DFT results

We ran GGA-PBEsol on hexagonal Cu₆InSn (P6̄m2) and found that its lowest optical phonon frequency at Γ (imaginary shown as negative) is 83.63 1/cm. When trigonal RuPdCo (P3m1) is calculated with PET-OMat-S (machine-learned potential), the lowest optical phonon frequency at Γ (imaginary shown as negative) is 62.86 1/cm. When Au2AlFeO4 (R-3m) is calculated with PET-OMat-S (machine-learned potential), the lowest optical phonon frequency at Γ (imaginary shown as negative) is 63.07 1/cm. When rhombohedral KScTe₂ (R3̄m) is calculated with GGA-PBEsol, the lowest optical phonon frequency at Γ (imaginary shown as negative) is 92.75 1/cm.